Simulation summary

| Compound | Space group | Theory | Result |
|---|---|---|---|
| AgGe3Zr5 | P63/mcm | r2SCAN | electric field gradient (EFG) V_zz at silver nuclei -5.01 ×10²¹ V/m²; EFG asymmetry (Ag) 0.00; electric field gradient (EFG) V_zz at germanium nuclei 2.90 ×10²¹ V/m²; EFG asymmetry (Ge) 0.74; magnitude of C_Q(Ge) 13.7 MHz; highest Ge NQR frequency 2.18 MHz |
| Br6Li3Lu | C2 | r2SCAN+rVV10 | nearest-neighbour Li–Br distance 2.69 angstrom; nearest-neighbour Lu–Br distance 2.73 angstrom |
| F8La2Sr | Cm | r2SCAN | r2SCAN-calculated gap in the absence of spin-orbit effects 7.37 eV |
| Ga2In3Sr3 | Cmcm | r2SCAN | color coordinate L* 81; a* (CIELAB colour) -3; colour coordinate b* -2; colour coordinate C* (CIELAB) 4 |